DFT results

V_O with added N near the a-Al2O3/a-InGaZnO4 interface (0.6 Å into the a-Al2O3 from interface 1) was studied in TASK (remark: one site in one model; a metastable level in HSE06; the glass itself may hold the carrier; the same calculation in HSE06 missed its lab check), where its transition level above valence band of amorphous InGaZnO4 (0/-1) equals 0.86 eV.